First-principles data

formula, symmetry, system, method, remark, result
PdCu, "R3̄m, rhombohedral", using the PdAg cell parameters, vdW-DF-cx, -, mean density of states in a window of roughly ±0.2 eV centred on E_F 0.547 states/eV per atom; average electron speed at the Fermi level 5.863 10⁵ m/s
H3SBr, R3m, -3% uniaxial strain along [1-100], r2SCAN+D3(BJ), doubtful: it relaxed to a cell whose proportions differ from the given one's by over 8%, atomic volume 15.0 Å3/atom
TiPtAu₂, "P4/mmm, tetragonal", -, DFT-HSE06, -, K_0 162 GPa
beta-Al2TiO5, Cmcm, "+2.4% uniaxial strain along [010], other dimensions held", DFT-r2SCAN, -, theoretical smallest direct gap 3.673 eV
ScTiPd2, P4/mmm, -, DFT-PBEsol, -, "mean density of states in a window of roughly ±0.2 eV centred on E_F 1.204 states/eV per atom; average electron speed at the Fermi level 3.307 10⁵ m/s; intraband plasma frequency ω_p (isotropic average) 5.313 eV; bare in-plane plasma frequency ω_p,ab 5.490 eV; ω_p ∥ c 4.940 eV; product of resistivity and electron mean free path, averaged over directions 6.976 10⁻¹⁶ Ω m²"
Au2AlGaS4, I-4, -, DFT-PBEsol, -, formation energy from the elements -0.49 eV/atom
ordered Sc₀.₂₅In₀.₅Al₀.₂₅N, "I4̄, tetragonal", -, DFT (LDA), without LO-TO splitting, ω_max(Γ) 667 1/cm
Ru₃Al₅, "P2/m, monoclinic", -, PET-MAD-S 1.6 (machine-learned potential), -, K_0 127 GPa
SrZnSb, "C2/m, monoclinic", -, DFT-HSE06, -, formation energy from the elements -0.75 eV/atom
Cu₃Al, "Imm2, orthorhombic", using the Ag₃Al cell parameters, DFT-PBEsol, -, lowest zone-centre optic mode frequency (negative when imaginary) 64.22 1/cm
Mo₃Cu₂Al₃, "P3m1, trigonal", -, DFT-PBEsol, -, K_0 151 GPa
Ca2ZnO3, Immm, -, MACE-MPA-0 (machine-learned potential), -, lowest zone-centre optic mode frequency (negative when imaginary) -120.7 1/cm
MoGaOBr₄, "C2, monoclinic", -, DFT-HSE06, -, net magnetic moment μ 0.14 μ_B/atom
Be₆TeO₅, "P31m, trigonal", -, PET-OMAD-S (machine-learned potential), doubtful: the cell and its end members may not have kept one structure, enthalpy of mixing ΔH_mix from the P63mc end members BeO and BeTe 383.2 meV atom⁻¹
TlCdRhI₆, "P312, trigonal", -, PET-MAD-S 1.6 (machine-learned potential), -, K_0 14 GPa
CaBiAsO₆, "P312, trigonal", -, BEEF-vdW, -, formation energy from the elements -1.57 eV/atom